Simulation summary

Zr3Ni3As4 (space group I-43d) by r²SCAN => formation energy -0.94 eV per atom